Computed values

Within r2SCAN on HSE06 geometries, a substitutional carbon impurity at the oxygen site adjacent to a substitutional carbon impurity at the oxygen site ($\mathrm{C_{O}}$–$\mathrm{C_{O}}$) in quartz (silica) (P3$_{2}$21) (charge +1, spin 1/2, about C1 symmetry, nucleus: Si with 2 O at 1.57 Å and 2 C at 1.82 to 1.87 Å, 1.87 Å from the atom with the most spin) (remark: this charge is never the stable one) is found to have an atomic spin population (Voronoi partitioning) of 0.214 electrons.
Within HSE06, the titanium interstitial ($\mathrm{Ti_{i}}$) in 4H-silicon carbide (P6$_{3}$mc) (4H polytype, charge +1, spin 3/2, about C3v symmetry, nucleus: Ti with 6 C at 2.12 to 2.34 Å and 6 Si at 2.22 to 2.47 Å, part of the defect and with the most spin) is found to have an atomic spin population (Voronoi partitioning) of 1.552 electrons, a net s-electron spin within the atom's projector augmented-wave sphere of 0.013 electrons, an integrated p spin density inside the atomic PAW sphere of 0.022 electrons and a d-projected spin magnetization within the atom's PAW sphere of 1.507 electrons.
A substitutional tin dopant adjacent to the carbon interstitial ($\mathrm{Sn_{Si}}$–$\mathrm{C_{i}}$) in diamond cubic silicon (Fd$\bar{3}$m) (charge -1, spin 1/2, about Cs symmetry, nucleus: Si with 3 Si at 2.34 to 2.37 Å and 1 Sn at 2.63 Å, 5.78 Å from the atom with the most spin) was studied in DD-PBE0 on HSE06 geometries (remark: probably depends on the cell's size), where its atomic spin population (Voronoi partitioning) equals 0.057 electrons.
A substitutional carbon impurity at the nitrogen site adjacent to a nitrogen vacancy ($\mathrm{C_{N}}$–$\mathrm{V_{N}}$) in beta-silicon nitride (charge +1, spin 1/2, on the N site with 3 Si at a mean 1.74 Å and the N site with 3 Si at a mean 1.74 Å, about C1 symmetry, nucleus: Si with 4 N at 1.72 to 1.75 Å, 4.47 Å from the atom with the most spin) was studied in r2SCAN on HSE06 geometries (remark: this charge is never the stable one), where its atomic spin population (Voronoi partitioning) equals 0.003 electrons.
A silicon vacancy ($\mathrm{V_{Si}}$) in zircon-type hafnium silicate (charge -3, spin 1/2, about Cs symmetry, nucleus: Hf with 8 O at 1.97 to 2.42 Å, 2.13 Å from the atom with the most spin) was studied in DD-PBE0 on HSE06 geometries (remark: this charge is never the stable one), where its atomic spin population (Voronoi partitioning) equals -0.006 electrons.
Within HSE06, an oxygen divacancy ($\mathrm{V_{O}}$–$\mathrm{V_{O}}$) in ordered Hf$_{0.5}$Zr$_{0.5}$O$_{2}$ (Pc) (polar orthorhombic phase, Hf and Zr in alternate (001) planes, charge +1, spin 1/2, on the O site with 1 Hf and 2 Zr at a mean 2.11 Å and the O site with 2 Hf and 2 Zr at a mean 2.19 Å, about C1 symmetry, nucleus: Hf with 7 O at 2.04 to 2.26 Å, 6.5 Å from the atom with the most spin) is found to have an atomic spin population (Voronoi partitioning) of 0.003 electrons and a d-projected spin magnetization within the atom's PAW sphere of 0.002 electrons.
A substitutional manganese impurity at the gallium site ($\mathrm{Mn_{Ga}}$) in InGaZnO$_{4}$ (IGZO) (P2/m) (Ga and Zn ordered in rows, charge +1, spin 3/2, about Cs symmetry, nucleus: Mn with 5 O at 1.78 to 2.02 Å, part of the defect and with the most spin) was studied in HSE06, where its atomic spin population (Voronoi partitioning) equals 2.933 electrons, its net s-electron spin within the atom's projector augmented-wave sphere equals 0.016 electrons, its integrated p spin density inside the atomic PAW sphere equals 0.026 electrons and its d-projected spin magnetization within the atom's PAW sphere equals 2.878 electrons.
Within r2SCAN on HSE06 geometries, interstitial Ni in monoclinic HfO2 (P21/c) (charge -1, spin 1/2, about C1 symmetry, nucleus: Hf with 7 O at 2.04 to 2.29 Å, 4.24 Å from the atom with the most spin) (remark: this charge is never the stable one) is found to have an atomic spin population (Voronoi partitioning) of 0.028 electrons.
Within DD-PBE0 on HSE06 geometries, a phosphorus vacancy ($\mathrm{V_{P}}$) in zinc-blende gallium phosphide (charge +2, spin 1/2, about C3v symmetry, nucleus: P with 4 Ga at 2.31 to 2.39 Å, 2.31 Å from the atom with the most spin, mean of 3 alike) (remark: this charge is never the stable one) is found to have an atomic spin population (Voronoi partitioning) of 0.016 electrons.
The boron interstitial ($\mathrm{B_{i}}$) in zinc-blende Si$_{0.5}$Ge$_{0.5}$ (an ordered alloy, charge 0, spin 1/2, about Cs symmetry, nucleus: Si with 4 Ge at 2.40 to 2.46 Å, 5.85 Å from the atom with the most spin) was studied in PBEsol on HSE06 geometries (remark: this charge is never the stable one), where its atomic spin population (Voronoi partitioning) equals 0.038 electrons.
Within DD-PBE0 on HSE06 geometries, Cl on As's site in zinc-blende GaAs (F-43m) (charge +1, spin 1/2, about C3v symmetry, nucleus: Ga with 3 As at 2.45 to 2.46 Å, with the most spin) (remark: this charge is never the stable one) is found to have an atomic spin population (Voronoi partitioning) of 0.360 electrons.
Within r2SCAN on HSE06 geometries, O on C's site in C (Fd-3m) (charge +1, spin 1/2, about C3v symmetry, nucleus: C with 3 C at 1.48 Å, with the most spin) is found to have an atomic spin population (Voronoi partitioning) of 0.671 electrons.
A substitutional nitrogen impurity at the oxygen site ($\mathrm{N_{O}}$) in rutile tin dioxide (charge +1, spin 1, about Cs symmetry, nucleus: Sn with 5 O at 2.00 to 2.07 Å and 1 N at 2.16 Å, 2.16 Å from the atom with the most spin) was studied in DD-PBE0 on HSE06 geometries (remark: this charge is never the stable one), where its atomic spin population (Voronoi partitioning) equals -0.005 electrons.
Within PBEsol on HSE06 geometries, a substitutional phosphorus impurity at the silicon site ($\mathrm{P_{Si}}$) in sinoite (disilicon dinitride oxide) (charge -2, spin 1/2, about C1 symmetry, nucleus: Si with 3 N at 1.63 to 1.78 Å and 1 O at 1.66 Å, 3.94 Å from the atom with the most spin) (remark: this charge is never the stable one) is found to have an atomic spin population (Voronoi partitioning) of 0.012 electrons.